First-principles data

α-cristobalite SiO2(101) with 4.9 single silanols per nm², surface O atom (bonded to H and Si, and to Si of the adsorbate; donating an H bond to O; level with the adsorbate-free surface's top heavy atom) beside intact adsorbed SiF2, coverage 0.61 per nm² by r²SCAN ΔSCF on r²SCAN+rVV10 geometries (remark: its lab check passed, but had no case like this; at best metastable, as a reacted form is lower) → O 1s core ionization energy (relative to the vacuum level of the surface with no adsorbate, calibrated using one experimental peak) 539.54 eV, oxygen 1s core-electron binding energy shift (ΔCEBE) from the same level in the substrate 1.57 eV, O 1s CLS in the initial-state approximation, relative to the substrate peak 1.45 eV, relaxation contribution to the O 1s chemical shift with respect to the substrate peak 0.12 eV
(111) surface of TiN with a full oxygen overlayer where the next nitrogen layer would lie and hydrogen on every third oxygen atom, O atom (in C4H8O; bonded to C, and to 3 Ti of the surface) of reacted butanal (turned into C4H9O2 (with OH from the slab, on Ti)), coverage 1.08 per nm² by RPBE ΔSCF on r²SCAN+rVV10 geometries (remark: its lab check passed, but had no case like this; an idealized termination; other products may be lower) → Fermi-referenced O 1s XPS binding energy calibrated to a single measured peak 531.56 eV
bare monoclinic ZrO2(-111), O atom (bonded to C, and to Zr of the surface; accepting an H bond from O) of intact adsorbed hexafluoroacetylacetone (enol), coverage 0.75 per nm² by r²SCAN ΔSCF on r²SCAN+rVV10 geometries (remark: its lab check passed, but had no case like this; at best metastable, as a reacted form is lower) → O 1s core ionization energy (relative to the vacuum level of the surface with no adsorbate, calibrated using one experimental peak) 536.48 eV, oxygen 1s core-electron binding energy shift (ΔCEBE) from the same level in the substrate 1.33 eV, O 1s CLS in the initial-state approximation, relative to the substrate peak 0.35 eV, relaxation contribution to the O 1s chemical shift with respect to the substrate peak 0.98 eV
clean (110) surface of RuAl, O atom (bonded to Ru, and to Al and 2 Ru of the surface; one of 4 alike) of intact adsorbed RuO4, coverage 1.00 per nm² by RPBE ΔSCF on r²SCAN+rVV10 geometries (remark: its lab check passed, but had no case like this; partly dissociated, with a bond stretched by over 18%; at best metastable, as a reacted form is lower) → Fermi-referenced O 1s XPS binding energy calibrated to a single measured peak 530.22 eV
fluorine-terminated alpha-Al2O3(0001) with 15.3 bridging fluorine atoms per square nanometer, surface O atom (bonded to 4 Al; 2.1 Å below the surface's top heavy atom; one of 21 alike) by HSE06 ΔSCF on r²SCAN+rVV10 geometries (remark: its lab check passed, but had no case like this) → EB(O 1s) (E_vac = 0, calibrated to one experimental line) 538.25 eV
TiN(001)/monoclinic HfO2(010)/TiN(001) capacitor with excess oxygen (3.7 atoms/nm²), O atom (bonded to 1 Mg at 1.96 Å and 2 Hf at 1.96 to 2.06 Å; bonded to the added Mg; 4.2 Å into the monoclinic HfO2(010) from the electrode's outer plane) at Mg on Hf's site (3.2 Å into the monoclinic HfO2(010) from the electrode's outer plane) in a stack by PBEsol ΔSCF on r²SCAN geometries (remark: atoms' shifts narrowly missed their lab check; one small model of the interface; the oxide's binding energies are probably too high) → XPS binding energy of O 1s with respect to the Fermi level, calibrated to a single experimental line 530.17 eV
hydroxylated tetragonal SrTiO3(001), SrO-ended, with 3.3 OH that bridge two Sr and 3.3 lattice OH per nm², surface O atom (bonded to 2 Ti and 4 Sr; 3.3 Å below the surface's top heavy atom; one of 12 alike) by PBEsol ΔSCF on r²SCAN+rVV10 geometries (remark: its lab check passed, but had no case like this; the real surface's full reconstruction is left out; the surface is metastable, as it has a lower form) → EB(O 1s) (E_vac = 0, calibrated to one experimental line) 532.95 eV, oxygen 1s core-electron binding energy shift (ΔCEBE) from the same level in the substrate 0.24 eV
clean (110) surface of NiAl, O atom (bonded to C; O-C 1.16 Å; one of 2 alike) of intact adsorbed Ni(CO)4, coverage 1.08 per nm² by PBEsol ΔSCF on r²SCAN+rVV10 geometries (remark: its lab check passed, but had no case like this; partly dissociated, with a bond stretched by over 18%; at best metastable, as a reacted form is lower) → Fermi-referenced O 1s XPS binding energy calibrated to a single measured peak 531.77 eV
bare, unpassivated (-111) surface of the monoclinic polymorph of HfO2, surface O atom (bonded to 2 Hf, and to Si of the adsorbate; 0.2 Å above the adsorbate-free surface's top heavy atom) beside reacted Si2Cl6 (split into Cl4Si2 (on Hf and O) and 2 × Cl (on Hf)), coverage 0.76 per nm² by PBEsol ΔSCF on r²SCAN+rVV10 geometries (remark: its lab check passed, but had no case like this; other products may be lower) → O 1s core ionization energy (relative to the vacuum level of the surface with no adsorbate, calibrated using one experimental peak) 536.92 eV, oxygen 1s core-electron binding energy shift (ΔCEBE) from the same level in the substrate 1.27 eV
amorphous Al2O3 layer between (001)-oriented TiN electrodes with an additional 5.2 oxygen atoms per square nanometre, O atom (bonded to 3 Al at 1.77 to 1.90 Å; 2.4 Å from the defect's centre; 4.1 Å into the amorphous Al2O3 from the electrode's outer plane) at an O vacancy (3.8 Å into the amorphous Al2O3 from the electrode's outer plane) in a stack by r²SCAN ΔSCF (remark: atoms' shifts narrowly missed their lab check; one small model of the interface; the stack has a lower, rebuilt form; the oxide's binding energies are probably too high) → XPS binding energy of O 1s with respect to the Fermi level, calibrated to a single experimental line 531.65 eV
W(001)/orthorhombic Hf0.5Zr0.5O2/W(001) stack with 6.0 extra O atoms per nm², O atom (bonded to 1 Al at 1.82 Å, 1 W at 2.13 Å and 1 Zr at 2.18 Å; bonded to the added Al; 2.0 Å into the orthorhombic Hf0.5Zr0.5O2 from the electrode's outer plane that the polarization points towards) at Al on Zr's site (3.1 Å into the orthorhombic Hf0.5Zr0.5O2 from the electrode's outer plane that the polarization points towards) in a stack by r²SCAN ΔSCF (remark: atoms' shifts narrowly missed their lab check; one small model of the interface; the stack has a lower, rebuilt form; the oxide's binding energies are probably too high) → XPS binding energy of O 1s with respect to the Fermi level, calibrated to a single experimental line 530.06 eV
bare C54-TiSi2(001), O atom (bonded to Si and Ti of the surface) of reacted O2 (split into 2 × O (on Si and Ti)), coverage 0.64 per nm² by PBEsol ΔSCF on r²SCAN+rVV10 geometries (remark: its lab check passed, but had no case like this; the thin slab distorts; the surface is metastable, as it has a lower form; other products may be lower) → Fermi-referenced O 1s XPS binding energy calibrated to a single measured peak 530.27 eV